First-principles data

HSE06 run on Al vacancy near the pseudomorphic Al₀.₅Ga₀.₅N/GaN(0001) interface, 3.5 Å into Al₀.₅Ga₀.₅N from interface 2, the N-polarity (0001̄) surface of GaN adjoining Al₀.₅Ga₀.₅N, 4 N first neighbours (remark: one site in one model; this method missed its lab check) finished: vertical level above valence band of GaN (charge -1 to -2) = 2.29 eV, relaxation energy after the vertical transition (charge -1 to -2) = 0.59 eV, vertical level above valence band of GaN (charge -2 to -1) = 1.14 eV, relaxation energy after the vertical transition (charge -2 to -1) = 0.56 eV, mass-weighted displacement ΔQ between the charge states (-1/-2) = 1.6 amu^½ Å